{"formula": "Fr2O", "sg": "R-3m", "xc": "r2SCAN with spin-orbit coupling", "Rashba contribution to the spin texture at the conduction band edge (r2SCAN) [%]": 0.00, "valence-band-edge valley splitting calculated with r²SCAN [meV]": 0.000}
{"formula": "CaBe₂As₂", "sg": "P3̄m1, no. 164", "xc": "r2SCAN with spin-orbit coupling", "Rashba contribution to the spin texture at the conduction band edge (r2SCAN) [%]": 0.00, "valence-band-edge valley splitting calculated with r²SCAN [meV]": 0.000}
{"formula": "SrGaSbO", "sg": "R3m", "xc": "r2SCAN with spin-orbit coupling", "Rashba contribution to the spin texture at the conduction band edge (r2SCAN) [%]": 45, "uniaxial spin fraction at the CB edge (r2SCAN) [%]": 95, "r²SCAN-calculated overall uniaxial share of spin polarisation at the conduction band edge [%]": 78, "valence-band-edge valley splitting calculated with r²SCAN [meV]": 0.000}
{"formula": "Cs₇SbTe₂", "sg": "P2₁/m, no. 11", "xc": "r2SCAN with spin-orbit coupling", "Rashba contribution to the spin texture at the conduction band edge (r2SCAN) [%]": 0.00, "valence-band-edge valley splitting calculated with r²SCAN [meV]": 0.000}